First-principles data

TASK run on substitutional Al at a Si dangling-bond site back-bonded to three N atoms near the SiO2/Si3N4 interface, depth in a-Si3N4 = 2.0 Å, relative to interface 1 (remark: one site in one model; one charge is only metastable; the glass itself may hold the carrier; includes a wider rearrangement of the stack; involves a charge at which the stack's own anions bond to each other; the same calculation in HSE06 missed its lab check) finished: (+2/+1) charge transition level above the a-Si3N4 VBM = -0.05 eV, (+2/0) charge transition level above the a-Si3N4 VBM = -0.28 eV